First-principles data

Within r2SCAN+rVV10, CdICl (P21/m) is found to have a monolayer IP of 6.72 eV, a 1L electron affinity of 3.33 eV, a monolayer thickness excluding van der Waals radii of 3.61 Å, a centre-to-centre layer separation in the crystal of 6.72 Å and a shortest interlayer contact of 3.93 Å. Rh2VTe6 (C2/m) was studied in r2SCAN+rVV10, where its monolayer IP equals 4.97 eV, its 1L electron affinity equals 4.84 eV, its monolayer thickness excluding van der Waals radii equals 3.50 Å, its centre-to-centre layer separation in the crystal equals 6.49 Å and its shortest interlayer contact equals 3.74 Å. Within r2SCAN+rVV10, YSbI6 (C2) is found to have a monolayer IP of 6.48 eV, a 1L electron affinity of 3.48 eV, a monolayer thickness excluding van der Waals radii of 3.50 Å, a centre-to-centre layer separation in the crystal of 6.95 Å and a shortest interlayer contact of 4.24 Å. Pb2CdI6 (P-31m) was studied in r2SCAN+rVV10, where its monolayer IP equals 6.51 eV, its 1L electron affinity equals 3.64 eV, its monolayer thickness excluding van der Waals radii equals 3.62 Å, its layer strain upon isolation from the bulk equals 0.0 %, its centre-to-centre layer separation in the crystal equals 7.02 Å and its shortest interlayer contact equals 4.18 Å.